Compound, Space group, System, Functional, Result
Ca2La2AlGa3Si4, "Cm, no. 8", -, hybrid DFT (HSE06), calculated band gap 0.00 eV
VB3, R-3m, -, vdW-DF3-opt2, average DOS within approximately ±0.2 eV of the Fermi level 0.305 states/eV per atom
ordered Cd0.5Zn0.5Te, "Pmm2, no. 25", -1% (001) biaxial strain, r2SCAN+SOC, calculated band gap 1.07 eV
MoRh2Cu, Pmmm, -, DFT-PBEsol, ΔEf -0.12 eV per atom
intermetallic YAu2In, "Fm-3m, no. 225", in the ZrAu2In lattice, HISS, average DOS within approximately ±0.2 eV of the Fermi level 0.301 states/eV per atom
cesium lithium rhodium chloride CsLi2RhCl6, "R-3, no. 148", at 6 gigapascals, hybrid DFT (HSE06), lattice parameter a 5.906 angstrom; c-axis length 22.26 angstrom; ρ 3.427 g/cm^3; mean distance to the closest neighbouring atom 2.408 angstrom; Li-site bond length averaged over the 6 nearest neighbours 2.435 angstrom
Ga3AlPSb3, "Amm2, no. 38", -, PET-OMat-S (machine-learned potential), bulk modulus B 49 GPa
cesium rubidium potassium arsenide CsRb3K2As2, "P3m1, no. 156", under uniaxial strain of -1% in the [0001] direction, hybrid DFT (HSE06), calculated minimum direct band gap 0.679 eV